DFT results

* Ta6PdPt [Pm-3, #200]: r²SCAN mean atomic volume 17 Å³/atom